DFT results

1. lanthanum scandium rhodium silicide (LaScRhSi2) [I-4m2, #119]: PET-MAD-S 1.6 (machine-learned potential) shear modulus (Hill average) 31.03 GPa, Young's modulus (Hill average) 83.76 GPa, elastic constant C11 119.1 GPa, elastic constant C12 82.19 GPa, elastic constant C13 74.56 GPa, elastic constant C33 135.9 GPa
2. Zr6AuAg [Pm-3]: MACE-MPA-0 (machine-learned potential) shear modulus (Hill average) 41.14 GPa, Young's modulus (Hill average) 110.7 GPa, elastic constant C11 190.5 GPa, elastic constant C12 84.25 GPa, elastic constant C44 34.64 GPa, Poisson's ratio (Hill average) 0.346
3. CdHg4S3Te2 [Cm, #8]: Stillinger-Weber (force field) shear modulus (Hill average) 19.49 GPa, Young's modulus (Hill average) 52.34 GPa, highest zone-centre vibration of the computed cell 341.3 cm⁻¹, Poisson's ratio (Hill average) 0.343, longitudinal speed of sound in a polycrystal 3.308 km/s, transverse speed of sound in a polycrystal 1.617 km/s
4. strontium platinum oxide (SrPtO3) [Cmcm, #63]: PBEsol shear modulus (Hill average) 73.17 GPa, Young's modulus (Hill average) 190.5 GPa, Poisson's ratio (Hill average) 0.302, longitudinal speed of sound in a polycrystal 5.368 km/s, transverse speed of sound in a polycrystal 2.859 km/s
5. W2SiP [P4mm, #99]: PET-OMAD-S (machine-learned potential) shear modulus (Hill average) 150.7 GPa, Young's modulus (Hill average) 371.8 GPa, elastic constant C11 368.0 GPa, elastic constant C12 168.9 GPa, elastic constant C13 153.1 GPa, elastic constant C33 411.6 GPa
6. Ta3NbAu6 [Amm2]: PET-OMAD-S (machine-learned potential) shear modulus (Hill average) 58.09 GPa, Young's modulus (Hill average) 157.5 GPa, highest zone-centre vibration of the computed cell 191.4 cm⁻¹, energy of mixing from Nb2Au3 and Ta2Au3 in the I4/mmm structure -1.584 meV/atom, Poisson's ratio (Hill average) 0.356, longitudinal speed of sound in a polycrystal 3.819 km/s
7. lead lanthanum titanium oxide (PbLa2TiO6) [P2_1/c, #14]: SevenNet-l3i5 (machine-learned potential) shear modulus (Hill average) 45.07 GPa, Young's modulus (Hill average) 118.3 GPa, Poisson's ratio (Hill average) 0.312, longitudinal speed of sound in a polycrystal 4.872 km/s, transverse speed of sound in a polycrystal 2.547 km/s, elastic Debye temperature 343.8 K
8. magnesium scandium hafnium oxide (MgSc2HfO6) [R-3, #148]: PBEsol shear modulus (Hill average) 72.52 GPa, Young's modulus (Hill average) 181.8 GPa, elastic constant C11 344.0 GPa, elastic constant C12 118.9 GPa, elastic constant C13 43.10 GPa